First-principles data

Calculations on 3C-SiC(110) with a MgB₂ overlayer with DFT-r2SCAN yield an interface energy E_int of 2.64 J/m2.
With r²SCAN+rVV10, we obtain for a PdAs₂(110)/Ti₅Si₃(101̄0) stack a work of separation per unit area of 3.26 J/m2, a minimum distance across the interface d_min of 2.32 angstrom and a Φ(PdAs₂) − Φ(Ti₅Si₃) of 1.20 eV.
With r²SCAN with hybrid band edges, we obtain for the AlGaAs₂–a-Sc₀.₇Ba₀.₃O₀.₈₂N₀.₃₅ interface (remark: a learned potential made the glass; this method failed its lab check) an electron tunneling barrier of 0.566 eV and a hole tunneling barrier of 1.17 eV.
With dielectric-dependent PBE0, we obtain for the InGaAs₂–a-Ga₂Si₂O₇ interface (remark: a learned potential made the glass; this method failed its lab check) a calculated insulator bandgap E_g of 6.837 eV.
With r²SCAN+rVV10, we obtain for a Ti(101̄0)/HfS₂(0001) stack a minimum distance across the interface d_min of 2.31 angstrom and an interface dipole potential of -1.40 eV.
With DFT-r2SCAN, we obtain for PdIn on 3C-SiC(001) an interface energy E_int of 0.74 J/m2.
With r²SCAN+rVV10 with HSE06 band edges, we obtain for AlGa₃N₄(010) [wurtzite (11-20)] on a Ga₂AsP(100) [zincblende (110)] substrate a valence-band edge of AlGa₃N₄ above that of Ga₂AsP of -1.70 eV and a conduction-band edge of AlGa₃N₄ above that of Ga₂AsP of 0.27 eV.
Calculations on a Na₃Sb(0001)/La₂O₂S(0001) stack with r²SCAN+rVV10 yield a work of separation per unit area of 0.44 J/m2, a minimum distance across the interface d_min of 2.24 angstrom and an interface dipole potential of -0.18 eV.
With r²SCAN with HSE06 band edges, we obtain for AlGaN₂(0001) with a CaAu₅ overlayer (remark: this method failed its lab check) an E_c − E_F at the interface of 0.87 eV and an E_F − E_v at the interface of 3.32 eV.
With DFT-r2SCAN, we obtain for largely disordered Al₃Cd on an a-ZrO₂ substrate, with 4.5 O/nm² at the interface (remark: a learned potential made the glass) a vacuum work function of the separated metal slab of 4.515 eV.
With HSE06 + spin-orbit coupling, we obtain for the junction between AlSb₀.₅As₀.₅ and Ga₀.₃₇₅In₀.₆₂₅As, (001) orientation, at the in-plane lattice constant of InP a conduction-band edge of Ga0.375In0.625As above that of AlSb0.5As0.5 of -0.979 eV, a valence-band edge of AlSb0.5As0.5 above that of Ga0.375In0.625As of -0.051 eV, a calculated band gap E_g of AlSb0.5As0.5 of 1.566 eV and a calculated band gap E_g of Ga0.375In0.625As of 0.536 eV.
With r²SCAN+rVV10, we obtain for a Co₂MnSi(111)/Rb₂Te(111) stack a minimum distance across the interface d_min of 2.68 angstrom.
With r²SCAN+rVV10 with HSE06 band edges, we obtain for Fm-3m CoO(100) on F-43m CdSe(100) a valence-band edge of CoO above that of CdSe of 0.20 eV and a conduction-band edge of CoO above that of CdSe of 2.42 eV.
With r²SCAN+rVV10, we obtain for a Cu₃Ge(100)/Ni₃C(011̄2) stack a work of separation per unit area of 3.49 J/m2, a minimum distance across the interface d_min of 2.31 angstrom and a Φ(Cu₃Ge) − Φ(Ni₃C) of 0.30 eV.
Calculations on Co(0001) on BaF2(110) (fluorite structure) with r²SCAN+rVV10 (remark: this method failed a lab check: a work of adhesion's change between two substrates) yield an interface separation energy of 0.44 J/m2, an adhesion work (no more than twice the surface energy of the metal) of 0.44 J/m2 and a Young contact angle θ_Y of 146 degrees.
With HSE06 + spin-orbit coupling, we obtain for the junction between AlP and GaP₀.₅As₀.₅, (001) orientation, at the in-plane lattice constant of Al₀.₁₂₅Ga₀.₈₇₅P a conduction-band edge of GaP0.5As0.5 above that of AlP of 0.603 eV, a valence-band edge of AlP above that of GaP0.5As0.5 of -0.991 eV, a calculated band gap E_g of AlP of 2.211 eV and a calculated band gap E_g of GaP0.5As0.5 of 1.824 eV.
Calculations on β-Al1.25In0.5Ga0.25O3/β-Al0.75Ga1.25O3 on β-Al0.75Ga1.25O3(001) with a dielectric-dependent hybrid + spin-orbit coupling (remark: this method failed a lab check: barrier for holes) yield a valence-band edge of β-Al₁.₂₅In₀.₅Ga₀.₂₅O₃ above that of β-Al₀.₇₅Ga₁.₂₅O₃ of 0.085 eV.
With r²SCAN with HSE06 band edges, we obtain for Ti2Ga3 on Si(111) (remark: this method failed its lab check) an E_c − E_F at the interface of 0.38 eV and an E_F − E_v at the interface of 0.74 eV.
Calculations on an In(001)/K₂Se(111) stack with r²SCAN+rVV10 (remark: this method failed a lab check: work of separation) yield a work of separation per unit area of 0.46 J/m2.
Calculations on SnO(001) on a HgF₂(100) substrate with r²SCAN+rVV10 with HSE06 band edges yield a valence-band edge of SnO above that of HgF₂ of 2.73 eV and a conduction-band edge of SnO above that of HgF₂ of 0.49 eV.
With r²SCAN+rVV10, we obtain for a tetragonal HfO₂(001)/WC(101̄0) stack (remark: an idealized interface; this method failed its lab check) a frozen-ion inverse interfacial capacitance of -0.5 m²/F and an interface contribution to EOT (frozen ions) of -0.2 angstrom.
Calculations on amorphous SiO₂/predominantly crystalline HfO₂ with an oxide layer of 75% gallium and 25% aluminum with r²SCAN with HSE06's opening (remark: a learned potential made the glass) yield a calculated slab bandgap of 4.928 eV.
Calculations on a Pt₅Se₄(001)/Te₃SeO₈(001) stack with r²SCAN+rVV10 yield a minimum distance across the interface d_min of 2.60 angstrom and an interface dipole potential of 0.57 eV.
Calculations on TaSi2 on Si(110), with segregated Ga with r²SCAN with HSE06 band edges (remark: this method failed its lab check) yield an E_c − E_F at the interface of 0.58 eV and an E_F − E_v at the interface of 0.54 eV.